{"formula": "gaseous AlH(NEtMe2)", "case": "name: (ethyldimethylamine)hydridoaluminium", "xc": "B2GP-PLYP-D3(BJ)//ωB97X-D3(BJ)", "remark": "not checked against measurements; more diffuse functions might bind the anion more; the ion is at best metastable", "anion vertical detachment energy (the anion is in loosely held pieces) [eV]": 0.22}
{"formula": "gaseous ZrCl", "case": "name: zirconium monochloride", "xc": "r²SCAN-D4//ωB97X-D3(BJ)", "remark": "not checked against measurements", "anion vertical detachment energy [eV]": 0.95}
{"formula": "gaseous Ru(tBu-dad)", "case": "name: (1,4-di-tert-butyl-1,4-diazabutadiene)ruthenium", "xc": "r²SCAN-D4//ωB97X-D3(BJ)", "remark": "not checked against measurements", "anion vertical detachment energy [eV]": 0.54}
{"formula": "gaseous CF3CHO", "case": "name: trifluoroacetaldehyde", "xc": "PBE0-D3(BJ)//ωB97X-D3(BJ)", "remark": "not checked against measurements", "anion vertical detachment energy [eV]": 1.25}
{"formula": "gaseous WF2(NH2)", "case": "name: amidodifluorotungsten", "xc": "CCSD(T)//ωB97X-D3(BJ)", "remark": "not checked against measurements", "anion vertical detachment energy [eV]": 1.00}
{"formula": "gaseous RuF5", "case": "name: ruthenium pentafluoride", "xc": "CCSD(T)//ωB97X-D3(BJ)", "remark": "not checked against measurements; a large triples correction; a ground state's spin is unsure", "anion vertical detachment energy [eV]": 5.47}
{"formula": "gaseous SF4Br", "case": "name: bromotetrafluorosulfur", "xc": "B2GP-PLYP-D3(BJ)//ωB97X-D3(BJ)", "remark": "not checked against measurements", "anion vertical detachment energy [eV]": 4.42}
{"formula": "gaseous SH(OMe)", "case": "name: hydrido(methoxo)sulfur", "xc": "ωB97M-V//ωB97X-D3(BJ)", "remark": "not checked against measurements; spin-contaminated", "anion vertical detachment energy [eV]": 2.30}
{"formula": "gaseous Co(allyl)(CO)3", "case": "name: (allyl)tricarbonylcobalt", "xc": "ωB97M-V//ωB97X-D3(BJ)", "remark": "not checked against measurements; spin-contaminated", "anion vertical detachment energy (the anion is rearranged) [eV]": 1.98}
{"formula": "gaseous Bi(NH2)3", "case": "name: triamidobismuth", "xc": "ωB97M-V//ωB97X-D3(BJ)", "remark": "not checked against measurements; the ion is at best metastable", "anion vertical detachment energy [eV]": 1.07}
{"formula": "gaseous SiH3(Me-amd)", "case": "name: (N,N'-dimethylacetamidinato)silane", "xc": "B2GP-PLYP-D3(BJ)//ωB97X-D3(BJ)", "remark": "not checked against measurements; the ion is at best metastable", "anion vertical detachment energy [eV]": 0.65}
{"formula": "gaseous CMe2", "case": "name: dimethylcarbon", "xc": "CCSD(T)//ωB97X-D3(BJ)", "remark": "not checked against measurements; spin-contaminated", "anion vertical detachment energy [eV]": 0.48}
{"formula": "gaseous CHFCl2", "case": "name: dichlorofluoromethane", "xc": "r²SCAN-D4//ωB97X-D3(BJ)", "remark": "not checked against measurements; not a one-electron transition, so may not be a spectrum's first strong band", "anion vertical detachment energy (the anion is in loosely held pieces) [eV]": 3.67}
{"formula": "gaseous MoO(OH)2", "case": "name: dihydroxooxomolybdenum", "xc": "ωB97M-V//ωB97X-D3(BJ)", "remark": "not checked against measurements", "anion vertical detachment energy [eV]": 1.52}
{"formula": "gaseous CHCl", "case": "name: chloromethylene", "xc": "CCSD(T)//ωB97X-D3(BJ)", "remark": "not checked against measurements", "anion vertical detachment energy [eV]": 1.46}
{"formula": "gaseous SiF2(NH3)", "case": "name: amminedifluorosilicon", "xc": "CCSD(T)//ωB97X-D3(BJ)", "remark": "not checked against measurements; the ion is at best metastable", "anion vertical detachment energy (the anion is in loosely held pieces) [eV]": 0.73}
{"formula": "gaseous O2", "case": "name: oxygen", "xc": "ωB97M-V//ωB97X-D3(BJ)", "remark": "not checked against measurements", "anion vertical detachment energy [eV]": 0.89}
{"formula": "gaseous ZrCp", "case": "name: (cyclopentadienyl)zirconium", "xc": "B2GP-PLYP-D3(BJ)//ωB97X-D3(BJ)", "remark": "not checked against measurements", "anion vertical detachment energy [eV]": 0.66}
{"formula": "gaseous BH3(thf)", "case": "name: trihydrido(tetrahydrofuran)boron", "xc": "CCSD(T)//ωB97X-D3(BJ)", "remark": "not checked against measurements; the ion is at best metastable", "anion vertical detachment energy (the anion is in loosely held pieces) [eV]": 0.28}
{"formula": "gaseous n-C3F7OCH3", "case": "name: heptafluoropropyl methyl ether", "xc": "ωB97M-V//ωB97X-D3(BJ)", "remark": "not checked against measurements; spin-contaminated", "anion vertical detachment energy (the anion is in loosely held pieces) [eV]": 5.36}
{"formula": "gaseous Ru(NH3)", "case": "name: ammineruthenium", "xc": "ωB97M-V//ωB97X-D3(BJ)", "remark": "not checked against measurements", "anion vertical detachment energy (the anion is in loosely held pieces) [eV]": 1.12}
{"formula": "gaseous RhCp(CO)(PMe3)", "case": "name: carbonyl(cyclopentadienyl)(trimethylphosphine)rhodium", "xc": "PBE0-D3(BJ)//ωB97X-D3(BJ)", "remark": "not checked against measurements; the ion is at best metastable", "anion vertical detachment energy [eV]": 0.71}
{"formula": "gaseous HfCpCl", "case": "name: chloro(cyclopentadienyl)hafnium", "xc": "r²SCAN-D4//ωB97X-D3(BJ)", "remark": "not checked against measurements", "anion vertical detachment energy [eV]": 0.70}
{"formula": "gaseous SiH2MeCl", "case": "name: chloro(methyl)silane", "xc": "CCSD(T)//ωB97X-D3(BJ)", "remark": "not checked against measurements; the ion is at best metastable", "anion vertical detachment energy [eV]": 1.68}
{"formula": "gaseous RhF(NH2)", "case": "name: amidofluororhodium", "xc": "B2GP-PLYP-D3(BJ)//ωB97X-D3(BJ)", "remark": "not checked against measurements", "anion vertical detachment energy [eV]": 2.27}
{"formula": "gaseous WOCl2", "case": "name: dichlorooxotungsten", "xc": "CCSD(T)//ωB97X-D3(BJ)", "remark": "not checked against measurements", "anion vertical detachment energy [eV]": 2.09}
{"formula": "gaseous ScI", "case": "name: scandium monoiodide", "xc": "B2GP-PLYP-D3(BJ)//ωB97X-D3(BJ)", "remark": "not checked against measurements; probably a little low, as the bonds to iodine come out too short", "anion vertical detachment energy [eV]": 1.29}
{"formula": "gaseous ReOBr", "case": "name: bromooxorhenium", "xc": "r²SCAN-D4//ωB97X-D3(BJ)", "remark": "not checked against measurements; an electronic state is unsure", "anion vertical detachment energy [eV]": 2.18}
{"formula": "gaseous Ni(iPr-amd)", "case": "name: (N,N'-diisopropylacetamidinato)nickel", "xc": "r²SCAN-D4//ωB97X-D3(BJ)", "remark": "not checked against measurements; lacks the spin-orbit correction; not a one-electron transition, so may not be a spectrum's first strong band", "anion vertical detachment energy (the anion is rearranged) [eV]": 1.48}
{"formula": "gaseous nPr", "case": "name: propyl radical", "xc": "B2GP-PLYP-D3(BJ)//ωB97X-D3(BJ)", "remark": "not checked against measurements; the ion is at best metastable", "anion vertical detachment energy [eV]": 0.21}
{"formula": "gaseous Ru(PhEt)(cod)", "case": "name: (1,5-cyclooctadiene)(ethylbenzene)ruthenium", "xc": "PBE0-D3(BJ)//ωB97X-D3(BJ)", "remark": "not checked against measurements; the ion is at best metastable", "anion vertical detachment energy [eV]": 0.31}
{"formula": "gaseous MoCl5(NHtBu)", "case": "name: (tert-butylamido)pentachloromolybdenum", "xc": "B2GP-PLYP-D3(BJ)//ωB97X-D3(BJ)", "remark": "not checked against measurements", "anion vertical detachment energy (the anion is in loosely held pieces) [eV]": 3.71}